Computed values

We ran scalar-relativistic MP2 on the Mg–Lu pair (neutral atoms, isolated) (vs. Ecm, classical scattering on the repulsive part of V(r), lowest state found) (remark: not checked against measurements) and found that its σMT(E = 100 eV) is 3.82 Å², its σMT(E = 300 eV) is 2.18 Å², its σMT(E = 1000 eV) is 1.11 Å² and its σMT(E = 3000 eV) is 0.560 Å².
We ran scalar-relativistic Hartree-Fock on the Be–W pair (neutral atoms, isolated) (vs. Ecm, classical scattering on the repulsive part of V(r), lowest state found) (remark: not checked against measurements) and found that its σMT(E = 100 eV) is 2.41 Å², its σMT(E = 300 eV) is 1.34 Å², its σMT(E = 1000 eV) is 0.623 Å² and its σMT(E = 3000 eV) is 0.274 Å².
When the Zn–Se pair (neutral atoms, isolated) (vs. Ecm, classical scattering on the repulsive part of V(r), lowest state found) is calculated with scalar-relativistic MP2 (remark: not checked against measurements), the σMT(E = 100 eV) is 3.67 Å², the σMT(E = 300 eV) is 2.34 Å², the σMT(E = 1000 eV) is 1.33 Å² and the σMT(E = 3000 eV) is 0.680 Å².
We ran scalar-relativistic PBE0 on the Cr–As pair (neutral atoms, isolated) (vs. Ecm, classical scattering on the repulsive part of V(r), lowest state found) (remark: not checked against measurements) and found that its σMT(E = 100 eV) is 3.76 Å², its σMT(E = 300 eV) is 2.30 Å², its σMT(E = 1000 eV) is 1.17 Å² and its σMT(E = 3000 eV) is 0.590 Å².
We ran scalar-relativistic LDA on the Al–Cr pair (neutral atoms, isolated) (vs. Ecm, classical scattering on the repulsive part of V(r), lowest state found) (remark: not checked against measurements) and found that its σMT(E = 100 eV) is 2.99 Å², its σMT(E = 300 eV) is 1.72 Å², its σMT(E = 1000 eV) is 0.777 Å² and its σMT(E = 3000 eV) is 0.352 Å².
When the P–Bi pair (neutral atoms, isolated) (vs. Ecm, classical scattering on the repulsive part of V(r), lowest state found) is calculated with scalar-relativistic PBE0 (remark: not checked against measurements), the σMT(E = 100 eV) is 4.51 Å², the σMT(E = 300 eV) is 2.75 Å², the σMT(E = 1000 eV) is 1.46 Å² and the σMT(E = 3000 eV) is 0.735 Å².
When the Cu–Ag pair (neutral atoms, isolated) (vs. Ecm, classical scattering on the repulsive part of V(r), lowest state found) is calculated with scalar-relativistic CCSD(T) (remark: not checked against measurements), the σMT(E = 100 eV) is 4.26 Å².
When the V–Sb pair (neutral atoms, isolated) (vs. Ecm, classical scattering on the repulsive part of V(r), lowest state found) is calculated with scalar-relativistic Hartree-Fock (remark: not checked against measurements), the σMT(E = 100 eV) is 4.76 Å², the σMT(E = 300 eV) is 2.86 Å², the σMT(E = 1000 eV) is 1.46 Å² and the σMT(E = 3000 eV) is 0.756 Å².
We ran scalar-relativistic LDA on the Rh–Hg pair (neutral atoms, isolated) (vs. Ecm, classical scattering on the repulsive part of V(r), lowest state found) (remark: not checked against measurements) and found that its σMT(E = 100 eV) is 5.46 Å², its σMT(E = 300 eV) is 3.58 Å², its σMT(E = 1000 eV) is 2.08 Å² and its σMT(E = 3000 eV) is 1.18 Å².
We ran scalar-relativistic ωB97M-V on the V–Xe pair (neutral atoms, isolated) (vs. Ecm, classical scattering on the repulsive part of V(r), lowest state found) (remark: not checked against measurements) and found that its σMT(E = 100 eV) is 4.86 Å², its σMT(E = 300 eV) is 2.94 Å², its σMT(E = 1000 eV) is 1.50 Å² and its σMT(E = 3000 eV) is 0.773 Å².
We ran scalar-relativistic r2SCAN on an isolated pair of neutral Se atoms (lowest electronic state found, classical scattering by the repulsive part of the potential, by centre-of-mass energy) (remark: not checked against measurements) and found that its σMT(E = 100 eV) is 4.18 Å², its σMT(E = 300 eV) is 2.56 Å², its σMT(E = 1000 eV) is 1.41 Å² and its σMT(E = 3000 eV) is 0.737 Å².
When the Br–Ru pair (neutral atoms, isolated) (vs. Ecm, classical scattering on the repulsive part of V(r), lowest state found) is calculated with scalar-relativistic LDA (remark: not checked against measurements), the σMT(E = 100 eV) is 4.48 Å², the σMT(E = 300 eV) is 2.92 Å², the σMT(E = 1000 eV) is 1.60 Å² and the σMT(E = 3000 eV) is 0.841 Å².
When the Cs–La pair (neutral atoms, isolated) (vs. Ecm, classical scattering on the repulsive part of V(r), lowest state found) is calculated with scalar-relativistic MP2 (remark: not checked against measurements; less sure, as one determinant describes the pair poorly), the σMT(E = 100 eV) is 7.00 Å² and the σMT(E = 300 eV) is 4.20 Å².
When the Cl–K pair (neutral atoms, isolated) (vs. Ecm, classical scattering on the repulsive part of V(r), lowest state found) is calculated with scalar-relativistic MP2 (remark: not checked against measurements), the σMT(E = 100 eV) is 3.53 Å², the σMT(E = 300 eV) is 2.01 Å², the σMT(E = 1000 eV) is 0.884 Å² and the σMT(E = 3000 eV) is 0.382 Å².
When an isolated pair of neutral Lu and Os atoms (lowest electronic state found, classical scattering by the repulsive part of the potential, by centre-of-mass energy) is calculated with scalar-relativistic LDA (remark: not checked against measurements), the σMT(E = 100 eV) is 4.87 Å², the σMT(E = 300 eV) is 3.39 Å², the σMT(E = 1000 eV) is 2.09 Å² and the σMT(E = 3000 eV) is 1.25 Å².
We ran scalar-relativistic ωB97M-V on the Cr–Ag pair (neutral atoms, isolated) (vs. Ecm, classical scattering on the repulsive part of V(r), lowest state found) (remark: not checked against measurements) and found that its σMT(E = 100 eV) is 4.10 Å², its σMT(E = 300 eV) is 2.51 Å², its σMT(E = 1000 eV) is 1.39 Å² and its σMT(E = 3000 eV) is 0.733 Å².
When an isolated pair of neutral Ga and Kr atoms (lowest electronic state found, classical scattering by the repulsive part of the potential, by centre-of-mass energy) is calculated with scalar-relativistic r2SCAN (remark: not checked against measurements), the σMT(E = 100 eV) is 4.16 Å², the σMT(E = 300 eV) is 2.50 Å², the σMT(E = 1000 eV) is 1.39 Å² and the σMT(E = 3000 eV) is 0.722 Å².
When the Be–La pair (neutral atoms, isolated) (vs. Ecm, classical scattering on the repulsive part of V(r), lowest state found) is calculated with scalar-relativistic CCSD(T) (remark: not checked against measurements; less sure, as one determinant describes the pair poorly), the σMT(E = 100 eV) is 2.77 Å², the σMT(E = 300 eV) is 1.45 Å², the σMT(E = 1000 eV) is 0.641 Å² and the σMT(E = 3000 eV) is 0.263 Å².
When the Cl–Pb pair (neutral atoms, isolated) (vs. Ecm, classical scattering on the repulsive part of V(r), lowest state found) is calculated with scalar-relativistic LDA (remark: not checked against measurements), the σMT(E = 100 eV) is 4.61 Å², the σMT(E = 300 eV) is 2.82 Å², the σMT(E = 1000 eV) is 1.52 Å² and the σMT(E = 3000 eV) is 0.775 Å².
When the Br–Tl pair (neutral atoms, isolated) (vs. Ecm, classical scattering on the repulsive part of V(r), lowest state found) is calculated with scalar-relativistic PBE0 (remark: not checked against measurements), the σMT(E = 100 eV) is 5.22 Å², the σMT(E = 300 eV) is 3.37 Å², the σMT(E = 1000 eV) is 1.93 Å² and the σMT(E = 3000 eV) is 1.05 Å².
We ran scalar-relativistic PBE0 on the Li–Ti pair (neutral atoms, isolated) (vs. Ecm, classical scattering on the repulsive part of V(r), lowest state found) (remark: not checked against measurements) and found that its σMT(E = 100 eV) is 1.60 Å², its σMT(E = 300 eV) is 0.750 Å², its σMT(E = 1000 eV) is 0.293 Å² and its σMT(E = 3000 eV) is 0.103 Å².
When the O–Fe pair (neutral atoms, isolated) (vs. Ecm, classical scattering on the repulsive part of V(r), lowest state found) is calculated with scalar-relativistic PBE0 (remark: not checked against measurements), the σMT(E = 100 eV) is 1.94 Å², the σMT(E = 300 eV) is 1.15 Å², the σMT(E = 1000 eV) is 0.584 Å² and the σMT(E = 3000 eV) is 0.252 Å².
We ran scalar-relativistic MP2 on the O–Lu pair (neutral atoms, isolated) (vs. Ecm, classical scattering on the repulsive part of V(r), lowest state found) (remark: not checked against measurements) and found that its σMT(E = 100 eV) is 2.65 Å², its σMT(E = 300 eV) is 1.68 Å², its σMT(E = 1000 eV) is 0.891 Å² and its σMT(E = 3000 eV) is 0.434 Å².
We ran scalar-relativistic MP2 on an isolated pair of neutral He and Sc atoms (lowest electronic state found, classical scattering by the repulsive part of the potential, by centre-of-mass energy) (remark: not checked against measurements) and found that its σMT(E = 100 eV) is 1.28 Å², its σMT(E = 300 eV) is 0.580 Å², its σMT(E = 1000 eV) is 0.211 Å² and its σMT(E = 3000 eV) is 0.0647 Å².
We ran scalar-relativistic LDA on the Fe–Rh pair (neutral atoms, isolated) (vs. Ecm, classical scattering on the repulsive part of V(r), lowest state found) (remark: not checked against measurements) and found that its σMT(E = 100 eV) is 3.62 Å², its σMT(E = 300 eV) is 2.37 Å², its σMT(E = 1000 eV) is 1.36 Å² and its σMT(E = 3000 eV) is 0.735 Å².
We ran scalar-relativistic LDA on the B–W pair (neutral atoms, isolated) (vs. Ecm, classical scattering on the repulsive part of V(r), lowest state found) (remark: not checked against measurements) and found that its σMT(E = 100 eV) is 2.46 Å², its σMT(E = 300 eV) is 1.46 Å², its σMT(E = 1000 eV) is 0.707 Å² and its σMT(E = 3000 eV) is 0.323 Å².
We ran scalar-relativistic ωB97M-V on the Ir–Tl pair (neutral atoms, isolated) (vs. Ecm, classical scattering on the repulsive part of V(r), lowest state found) (remark: not checked against measurements) and found that its σMT(E = 100 eV) is 5.96 Å², its σMT(E = 300 eV) is 3.96 Å², its σMT(E = 1000 eV) is 2.34 Å² and its σMT(E = 3000 eV) is 1.36 Å².
When the Be–Re pair (neutral atoms, isolated) (vs. Ecm, classical scattering on the repulsive part of V(r), lowest state found) is calculated with scalar-relativistic LDA (remark: not checked against measurements), the σMT(E = 100 eV) is 2.32 Å², the σMT(E = 300 eV) is 1.32 Å², the σMT(E = 1000 eV) is 0.624 Å² and the σMT(E = 3000 eV) is 0.276 Å².
When an isolated pair of neutral N and Ga atoms (lowest electronic state found, classical scattering by the repulsive part of the potential, by centre-of-mass energy) is calculated with scalar-relativistic CCSD(T) (remark: not checked against measurements), the σMT(E = 100 eV) is 2.20 Å², the σMT(E = 300 eV) is 1.23 Å², the σMT(E = 1000 eV) is 0.590 Å² and the σMT(E = 3000 eV) is 0.258 Å².
When the C–La pair (neutral atoms, isolated) (vs. Ecm, classical scattering on the repulsive part of V(r), lowest state found) is calculated with scalar-relativistic PBE0 (remark: not checked against measurements), the σMT(E = 100 eV) is 2.90 Å², the σMT(E = 300 eV) is 1.69 Å², the σMT(E = 1000 eV) is 0.799 Å² and the σMT(E = 3000 eV) is 0.352 Å².
We ran scalar-relativistic ωB97M-V on the Be–Kr pair (neutral atoms, isolated) (vs. Ecm, classical scattering on the repulsive part of V(r), lowest state found) (remark: not checked against measurements) and found that its σMT(E = 100 eV) is 2.37 Å², its σMT(E = 300 eV) is 1.17 Å², its σMT(E = 1000 eV) is 0.495 Å² and its σMT(E = 3000 eV) is 0.187 Å².
We ran scalar-relativistic CCSD(T) on the S–Ge pair (neutral atoms, isolated) (vs. Ecm, classical scattering on the repulsive part of V(r), lowest state found) (remark: not checked against measurements) and found that its σMT(E = 100 eV) is 3.36 Å², its σMT(E = 300 eV) is 1.95 Å², its σMT(E = 1000 eV) is 1.01 Å² and its σMT(E = 3000 eV) is 0.476 Å².